formula  case  functional  remark  ionization energy [eV]
GaS  two-dimensional crystal  r2SCAN+D4  -  6.43
SnS₂  two-dimensional crystal  r2SCAN meta-GGA  -  7.14
ZrSeTe  two-dimensional crystal  r2SCAN meta-GGA  doubtful  5.94
TiO₂  two-dimensional crystal  DFT-LDA  -  8.64
WSeTe  two-dimensional crystal  DFT (PBEsol)  -  4.83
GaHO2  sheet  PBEsol+D4  -  5.74
BiSbS₃  two-dimensional crystal  HSE06 hybrid DFT  doubtful  6.52
Bi₂Te₂Se  two-dimensional crystal, +0.8% in-plane biaxial strain  SCAN  doubtful: the k-points may have missed a band edge, or a crossing of bands  5.58
HfSe₂  two-dimensional crystal, -0.5% in-plane biaxial strain  BLYP  -  6.15
SnO₂  two-dimensional crystal, uniaxial strain of +1% in the sheet plane, transverse to the shortest primitive vector  vdW-DF2  -  8.59
SnBiSbTe₄  two-dimensional crystal, +2% in-plane biaxial strain  r2SCAN meta-GGA  -  5.22
MoSSe  two-dimensional crystal, -1% in-plane biaxial strain  DFT (PBE)  doubtful  5.34
Sb₄S₃SeTe₂  two-dimensional crystal, uniaxial ε = +2% along the shortest lattice translation  DFT-LDA  doubtful  5.35
SnCrTe₃  two-dimensional crystal  PW91  -  4.94
BaGeO₂  two-dimensional crystal  r2SCAN meta-GGA  -  3.10
WMoSe₄  two-dimensional crystal  RPBE  -  5.13
Sb₃InSe₂Te₄  two-dimensional crystal, uniaxial strain of +0.75% in the sheet plane, transverse to the shortest primitive vector  HSE06@PBE  doubtful  5.17
HfTiAs₂Br₂  two-dimensional crystal, +1% in-plane biaxial strain  DFT-LDA  doubtful  5.55
Pb₂SSe  two-dimensional crystal, +0.75% in-plane biaxial strain  WC  doubtful  4.49
Sn₂Ge₂SeTe₃  two-dimensional crystal, +0.8% in-plane biaxial strain  r2SCAN+rVV10  doubtful  4.09
SnSe₂  two-dimensional crystal, in the SnS₂ lattice  DFT (PBE)  -  5.63
HfTiS₂Se₂  two-dimensional crystal, +0.8% in-plane biaxial strain  optB86b-vdW  -  5.81
NiO  sheet, +2.4% uniaxial strain in its plane, at right angles to a shortest lattice vector  PBE+U  doubtful  3.60
TiSnS₄  two-dimensional crystal  DFT (PBE)  -  6.42
GaTe  sheet, +2.4% biaxial strain in its plane  revTPSS  -  5.31
Tl₂Ga₂SeSTe₂  two-dimensional crystal  PBEsol+D3(BJ)  doubtful  5.14
HfSnS₂Se₂  two-dimensional crystal  MS2  doubtful  6.26
GeSe  sheet, -2% biaxial strain in its plane  DFT-LDA  -  4.02
Sb₃GaSe₄Te₂  two-dimensional crystal, +0.5% in-plane biaxial strain  DFT (PBEsol)  doubtful: the k-points may have missed a band edge, or a crossing of bands  5.09
InCl₃  two-dimensional crystal  HSE06@PBE  -  9.17
SnSb₂S₂Te₂  two-dimensional crystal, -1% in-plane biaxial strain  HSE06@PBE  doubtful  4.52
In₃Al₂GaS₆  two-dimensional crystal  HSE06@PBE  doubtful  7.26